First-principles data

Compound & System & Theory & Remark & Segregation energy from the film's middle (negative if favorable) [eV per In] \\
\hline
unsupported 6-cation-layer (100) slab cleaved from ferroelectric o-ZrO$_2$ (Pca21) & polar axis ∥ c, uncapped, 1×2 cell, Zr-site In doping in the surface cation plane, 2 In and 1 O vacancy per 51 Å² & LDA on r2SCAN+rVV10 geometries & the same calculation in r2SCAN+rVV10 missed its lab check; the doped film is only metastable; the doped film is only metastable with the dopants in the middle; includes a rearrangement of a face with the dopants in the middle & -0.694 \\